{"formula": "near-interface Si dangling bond with two C and one N back-bonds at nitrided SiO2 on 4H-SiC(11-20)", "case": "0.6 Å into the 4H-SiC from interface 1, total charge 0, reaction: Si-F + H2O → Si-OH + HF", "xc": "r2SCAN+rVV10", "remark": "one path at one site in one model; an end point may not be fully relaxed; the reactants have a lower arrangement; not checked against measurements", "energy of the reaction's starting structure, taking the isolated uncharged passivated site plus H2O in vacuum as zero [eV]": 0.12}
{"formula": "unsaturated Ga bond with As_2O back-bonds near the interface of Al2O3 on cation-terminated In0.5Ga0.5As(001)", "case": "0.5 Å into the In0.5Ga0.5As from interface 2, the lower cation-terminated (001) face of In0.5Ga0.5As against Al2O3, total charge 0, reaction: Ga-H + H2O → Ga-OH + H2", "xc": "HISS", "remark": "one path at one site in one model; an end point may not be fully relaxed; not checked against measurements", "energy of the reaction's starting structure, taking the isolated uncharged passivated site plus H2O in vacuum as zero [eV]": -0.32}
{"formula": "a Si dangling bond (backed by three Si) near the interface of Si2N2O on Si(001)", "case": "1.0 Å into the Si from interface 2, total charge 0, reaction: Si-H + H2O → Si-OH + H2", "xc": "HSE06", "remark": "one path at one site in one model; not checked against measurements", "energy of the reaction's starting structure, taking the isolated uncharged passivated site plus H2O in vacuum as zero [eV]": 0.56, "energy of the transition state with respect to a lone neutral passivated site and a free H2O molecule [eV]": 1.79, "final-state energy relative to the isolated neutral passivated site and gas-phase H2O [eV]": 0.60}
{"formula": "threefold-coordinated Si atom bonded to two Ge and one Si close to the interface between a HfO2/SiO2 bilayer and Si0.75Ge0.25(001) epitaxially strained to Si", "case": "0.6 Å into the Si0.75Ge0.25 from interface 4, the lower (001) face of Si0.75Ge0.25 against SiO2, total charge 0, reaction: Si-F + H2O → Si-OH + HF", "xc": "r2SCAN", "remark": "one path at one site in one model; not checked against measurements", "energy of the reaction's starting structure, taking the isolated uncharged passivated site plus H2O in vacuum as zero [eV]": 0.23, "energy of the transition state with respect to a lone neutral passivated site and a free H2O molecule [eV]": 1.83, "final-state energy relative to the isolated neutral passivated site and gas-phase H2O [eV]": 0.50}
{"formula": "undercoordinated Si atom with three Si neighbours near the interface of a HfO2/SiO2 stack on Si(001)", "case": "0.6 Å into the Si from interface 4, the lower (001) face of Si against SiO2, total charge 0, reaction: Si-F + H2O → Si-OH + HF", "xc": "HISS", "remark": "one path at one site in one model; not checked against measurements", "energy of the reaction's starting structure, taking the isolated uncharged passivated site plus H2O in vacuum as zero [eV]": 0.38, "energy of the transition state with respect to a lone neutral passivated site and a free H2O molecule [eV]": 1.81, "final-state energy relative to the isolated neutral passivated site and gas-phase H2O [eV]": 0.72}